## Rh(CH2CHCH2)3 adsorbed on H-precovered Rh(111) with 5.1 H atoms per nm², cell cross-section 1.57 nm^2
rev-vdW-DF2 results
shortest C–Rh bond length between adsorbate and surface: 2.18 Å
r_max(Rh–C), adsorbate-internal bonds: 2.45 Å
largest C-C bond length inside the adsorbate: 1.46 Å

## cyclo[CH2CH2CHCHCH] bound to the Si termination of MnP-type RhSi(011) (indexed with b < a < c)
rev-vdW-DF2 results
shortest C–Rh bond length between adsorbate and surface: 2.23 Å
shortest C–Si bond length between adsorbate and surface: 1.90 Å
largest C-C bond length inside the adsorbate: 1.55 Å

## HCN on Al/Rh-terminated RhAl(110)
rev-vdW-DF2 results
shortest C–Rh bond length between adsorbate and surface: 2.18 Å
shortest C–Al bond length between adsorbate and surface: 2.40 Å
shortest N–Al bond length between adsorbate and surface: 1.90 Å
shortest N–Rh bond length between adsorbate and surface: 2.23 Å
internal C-H bond length of the adsorbate: 1.10 Å
internal C-N bond length of the adsorbate: 1.29 Å